Formula & Space group & Case & Functional & Remark & Result \\
\hline
amorphous SiO2 with 4.1 OH per nm² & - & band of the Si-O stretch of O bonded to Hf and Si (the lower in wavenumber of 2 such; one mode per cell) at the reacting site after the step O-H* + O-Hf(OH)3* → (O)2Hf(OH)2* + H2O (earlier: HfCl4 binds at O-H and loses Cl as HCl, then H2O replaces the grafted group's Cl with OH, releasing HCl (three times)), 1.5 nm² cell & DFT-PBEsol & not checked against measurements; one small patch, and a learned potential made the glass; the product may have lower forms & infrared intensity (per cell, field normal to the surface) 19 km/mol \\
elemental ruthenium (Ru) & P63/mmc, #194 & Al on one Ru site paired with Cl displaced from the center of a second, vacant Ru site, 96-site supercell & RPBE on rescaled r2SCAN geometries & the same calculation in r2SCAN missed its lab check on indium's pairs in Cu and Ag; may include binding to the vacancy beside Cl; the interaction reaches far, so further shells and periodic images may matter & binding energy (of the most stable configuration found, positive if they attract) 0.226 eV \\
otherwise adsorbate-free GaN(10$\bar{1}$0) surface & - & reaction H2(g) + C2H5* → H* + C2H6(g) (exchange with a surface group; the molecule's H atom bonds to the surface group's C atom, and the rest of the molecule stays on the surface) at a surface Ga atom, H adsorbed on a neighbouring N atom, 1.32 nm² slab cell & r2SCAN+rVV10 & not checked against measurements & adsorption energy before reaction (negative if bound) -0.16 eV; reaction energy (from the separated reactants to the separated products) 0.46 eV; reaction energy (from the separated reactants to the adsorbed products, before desorption) -0.02 eV; desorption energy of the gaseous product 0.48 eV \\
GeS$_2$ in the amorphous state & - & reaction Ge-S + H2S → Ge-SH + H-S of one molecule with one Ge-S bond, at one 2.42 Å Ge–S bond picked for a low product, with the attacked Ge bonded to 2 S, and the leaving S to 2 Ge at 89° to the bond, with the molecule next to it before reaction & r2SCAN+rVV10 & a learned potential made the glass & Bader charge of the attacked Ge 0.88 e; Bader charge of the leaving S -0.80 e; Bader charge of the molecule's S 0.07 e; Bader charge of the transferred H 0.04 e \\
hydroxylated ($\bar{1}$11)-oriented monoclinic HfO$_2$ surface with 2.3 × 10¹⁴ terminal and 2.3 × 10¹⁴ bridging OH per cm² & - & band of the bend of OH bonded to two Hf (the 4th highest in wavenumber of 4 such; one mode per cell) at the reacting site after the step O-H* + Si(nPr)Cl3 → O-Si(nPr)Cl2* + HCl, 1.3 nm² per periodic cell & r2SCAN+rVV10 & such values missed their lab check in r2SCAN+rVV10; the product may have lower forms & harmonic wavenumber 761 cm-1; harmonic wavenumber with D in place of H 558 cm-1 \\
elementary step CH$_3$OH* → CH$_2$OH* + H* at the Hf/N-terminated (100) surface of HfN & - & - & r2SCAN+rVV10//rev-vdW-DF2 & not checked against measurements & reaction energy (each species adsorbed separately) -0.53 eV \\
shorted capacitor of polar (Pca21) Hf0.5Zr0.5O2 (001) on Ti-ended TiN(111) and under Al(111) & - & 8 cation planes thick, ordered alloy, rock-salt TiN and fcc Al strained to fit the film, abrupt single-domain model, polarization counted from cubic fluorite, polarized toward the top interface & RPBE on r2SCAN+rVV10 geometries & the same calculation in HSE06 missed its lab check; the top electrode is strained by up to 6.9%; an electrode reconstructed & electron barrier (interface that the polarization points away from) 0.92 eV; electron barrier (interface that the polarization points toward) 1.58 eV; hole barrier (interface that the polarization points away from) 3.25 eV; hole barrier (interface that the polarization points toward) 2.59 eV \\
sapphire (Al$_2$O$_3$) & - & Pt replacing Al ($\mathrm{Pt_{Al}}$), charge -1, spin 1, about C3 symmetry, nucleus: O with 3 Al at 1.79 to 1.92 Å and 1 Pt at 2.09 Å, 2.09 Å from the atom with the most spin, mean of 3 alike & r2SCAN on HSE06 geometries & in a test radical the isotropic part was over 25% off the all-electron value & isotropic ¹⁷O hyperfine coupling a -35.4 MHz; axial ¹⁷O hyperfine coupling b (A∥ = a + 2b) -8.97 MHz \\
O diffusion along the coincidence interface of Mo(110) with N-terminated WC-type TaN(0001) & - & matched at 15:14 surface cells, rotated by 0.4°, TaN strained by 1.4% and -0.7% & RPBE & the same calculation in r2SCAN missed its lab check; an idealized interface & energy of the substitutional O above the most stable state of O there 0.62 eV \\
HfZrO4 & Pc & W on Hf's site next to interstitial H, net spin 1 μB at charge +2 and 2 μB at charge +1, in a metastable form at charge +1 & DD-r2SCAN & the pair isn't bound at some charges; the host also self-traps holes; from an extrapolated curve; such barriers missed their lab check, and real ones can be far lower & classical capture barrier from the configuration-coordinate curves (hole capture at charge +1) 1.92 eV \\
OsSi & Pm$\bar{3}$m & freestanding nanowire (growth direction [110], diameter 1.18 nm), 36 atoms per unit cell, composition Os$_{18}$Si$_{18}$ & DFT (r2SCAN) & - & share of the bulk's bonds lost in the ideal cut (bonds of up to 3.05 Å) 22 %; share of undercoordinated atoms in the ideal cut 67 % \\
an extra Co atom in amorphous SnO2 & - & Fermi level at mid-gap & PBEsol on r2SCAN geometries & not checked against measurements; a learned potential made the glass & most stable charge state 3 e \\